DFT results

rev-vdW-DF2 predicts that SrCu2Te2 (I4/mmm) (+1.2% uniaxial strain along [100]) (remark: without LO-TO splitting) has a highest Γ-point phonon frequency of 141 1/cm. PET-OMAD-S (machine-learned potential) gives ReB2 (R-3m) (+1.6% biaxial strain in the (10-10) plane) (remark: without LO-TO splitting) a highest Γ-point phonon frequency of 927 1/cm. HSE06+D3(BJ) gives 1T-TiS2 (P-3m1) (+1.12% shear strain between [11-20] and [1-100]) (remark: without LO-TO splitting) a highest Γ-point phonon frequency of 415 1/cm. PBEsol predicts that Na7BiO6 (R3) (remark: without LO-TO splitting) has a highest Γ-point phonon frequency of 525 1/cm. HSE06 predicts that FeNi2Ge (Fm-3m) (remark: without LO-TO splitting) has a highest Γ-point phonon frequency of 233 1/cm. PBEsol gives Hf3WO8 (Immm) (on the lattice of Ir3WO8) (remark: without LO-TO splitting) a highest Γ-point phonon frequency of 930 1/cm. PET-OMat-S (machine-learned potential) predicts that hexagonal Pd2Ge (P-62m) (-2% biaxial strain in the (0001) plane) (remark: without LO-TO splitting) has a highest Γ-point phonon frequency of 236 1/cm. PBEsol gives InBN2 (P-4m2) (+0.75% biaxial strain in the (110) plane) (remark: without LO-TO splitting) a highest Γ-point phonon frequency of 876 1/cm. PET-MAD-S 1.6 (machine-learned potential) gives MgCdZn3O5 (Imm2) (remark: without LO-TO splitting) a highest Γ-point phonon frequency of 599 1/cm. HISS predicts that MnZnGe (P4/nmm) (remark: not the ground state; without LO-TO splitting) has a highest Γ-point phonon frequency of 240 1/cm. PET-MAD-S 1.6+D3(BJ) (machine-learned potential) predicts that CdBiSbF8 (Cm) (on the lattice of MgBiSbF8) (remark: without LO-TO splitting) has a highest Γ-point phonon frequency of 565 1/cm. PBEsol predicts that ScTe (P63/mmc) (+1.6% biaxial strain in the (0001) plane) (remark: without LO-TO splitting) has a highest Γ-point phonon frequency of 227 1/cm.